First-principles data

Calculations on a Co atom (in a molecule with no bond to the surface; bonded to 7 C) of intact adsorbed CoCp(CO)2 on a-InGaZnO₄ (6.9 OH/nm²) (at a coverage of 0.86/nm²) with r2SCAN on r2SCAN+rVV10 geometries (remark: one small patch, and a learned potential made the glass; the surface is metastable, as it has a lower form) yield an atoms-in-molecules (AIM) charge on Co in the ground state of 0.56 e, a net Bader charge of the core-ionized cobalt atom, core-hole charge included of 0.47 e and a screening electrons gained by the adsorbate with the core hole (Bader count, which overstates charge transfer) of 0.09.
Calculations on a single interstitial Co atom in a-Al₃O₃N (charge state q = +3, lowest-energy site per supercell, averaged over supercells) with DFT-r2SCAN (remark: a learned potential made the glass) yield a q_Bader(Co) of 1.30 e and a spin moment of the whole cell (N↑ − N↓) of 3 μ_B.
With DFT-r2SCAN, we obtain for an extra Co atom in amorphous ZrO2 (charge +2, mean over cells) (remark: a learned potential made the glass) a Bader charge of Co in the initial-state minimum before the hop of 1.34 e, a total spin magnetic moment at the initial NEB endpoint of 3 μ_B, a nearest-neighbour distance of Co in the initial state of migration of 1.95 Å and an E_strain of the glass (initial state of migration) of 1.89 eV.
Calculations on a Co atom (bonded to N and 3 C) of intact adsorbed Co(CO)3(NO) on bare Ir(111) (coverage 0.98 per nm²) with r2SCAN on r2SCAN+rVV10 geometries (remark: at best metastable, as a reacted form is lower) yield an atoms-in-molecules (AIM) charge on Co in the ground state of 0.63 e, a net Bader charge of the core-ionized cobalt atom, core-hole charge included of 0.49 e and a screening electrons gained by the adsorbate with the core hole (Bader count, which overstates charge transfer) of 0.96.
Calculations on an additional cobalt atom in an a-C:H matrix with 36 atomic percent hydrogen (charge state q = -1, lowest-energy site per supercell, averaged over supercells) with DFT-r2SCAN (remark: the glass is a bond-switching model; charge or spin leaves the guest in some cells) yield a q_Bader(Co) of 0.66 e and a spin moment of the whole cell (N↑ − N↓) of 1 μ_B.
Calculations on an extra Co atom in amorphous Hf2Si2O5N2 (charge 0, mean over cells) with DFT-r2SCAN (remark: a learned potential made the glass) yield a Bader charge of cobalt (Co) at the saddle point of the diffusion hop of 0.29 e, a M_tot at the migration TS of 1 μ_B, a NN distance of Co (migration transition state, TS) of 1.78 Å and an E_strain of the glass (transition state of migration) of 2.09 eV.
Calculations on amorphous SiO₂ (densified) containing one interstitial Co atom (charge state q = +1, lowest-energy site per supercell, averaged over supercells) with DFT-r2SCAN (remark: the glass is a bond-switching model) yield a q_Bader(Co) of 0.83 e and a spin moment of the whole cell (N↑ − N↓) of 2 μ_B.